First-principles data

| compound | functional | remark | thermochemical threshold energy at 0 K [eV] |
|---|---|---|---|
| gas-phase negative ion formation via e⁻ + SiOBr2 → SiOBr⁻ + Br | ωB97M-V//ωB97X-D3(BJ) | not checked against measurements | 0.16 |